{"compound": "hexagonal close-packed aluminum", "system": "uniaxial strain ∥ [0001]: -0.8%", "method": "r²SCAN", "average DOS within approximately ±0.2 eV of the Fermi level [states/eV per atom]": 0.384, "mean Fermi speed [10⁵ m/s]": 15.32, "strain-induced change in total energy [meV atom⁻¹]": 0.596, "longitudinal stress in uniaxial tension (+) or compression (−) [GPa]": -1.488}
{"compound": "tetragonal RhSn2", "space_group": "I4/mcm, no. 140", "system": "biaxially strained by +2% in the (001) plane", "method": "r2SCAN+D3(BJ)", "average DOS within approximately ±0.2 eV of the Fermi level [states/eV per atom]": 0.360, "average in-plane stress (σxx + σyy)/2 (tensile > 0) [GPa]": 4.815}
{"compound": "hexagonal Mg2PtZn", "space_group": "P63/mmc, no. 194", "method": "r²SCAN", "average DOS within approximately ±0.2 eV of the Fermi level [states/eV per atom]": 0.429}
{"compound": "tetragonal Hf2Sn", "space_group": "I4/mmm, no. 139", "method": "r²SCAN", "average DOS within approximately ±0.2 eV of the Fermi level [states/eV per atom]": 0.455, "mean Fermi speed [10⁵ m/s]": 3.516}
{"compound": "BaLaAg2Sb2", "space_group": "P-3m1", "system": "on the lattice of BaLaPd2Sb2", "method": "LDA", "average DOS within approximately ±0.2 eV of the Fermi level [states/eV per atom]": 0.555}
{"compound": "rhombohedral BGa4P4Sb", "space_group": "R3m, no. 160", "system": "pressurized to 3 GPa", "method": "HSE12", "average DOS within approximately ±0.2 eV of the Fermi level [states/eV per atom]": 0.027}
{"compound": "hcp ruthenium", "space_group": "P63/mmc, no. 194", "system": "uniaxial strain ∥ [11-20]: -1.5%", "method": "HSE", "average DOS within approximately ±0.2 eV of the Fermi level [states/eV per atom]": 0.620, "mean Fermi speed [10⁵ m/s]": 8.300, "longitudinal stress in uniaxial tension (+) or compression (−) [GPa]": -9.764}
{"compound": "VPd7", "space_group": "I4/mmm", "system": "-1% uniaxial strain along [110]", "method": "TASK", "average DOS within approximately ±0.2 eV of the Fermi level [states/eV per atom]": 0.864}